OH/H-terminated Si(100)-(2×1) (one of each per dimer, all OH on the same side of the dimer row), band of the Hf-N stretch of N bonded to two C and Hf (mixed with the rock of CH3 bonded to N; 3 modes per cell) at the reacting site after the step O-H* + Hf(NEtMe)4 → O-Hf(NEtMe)3* + HNEtMe, 1.2 nm² cell by PBEsol (remark: not checked against measurements; the product may have lower forms; rough, from few k-points) → infrared intensity (per cell, summed over both in-plane directions) 91 km/mol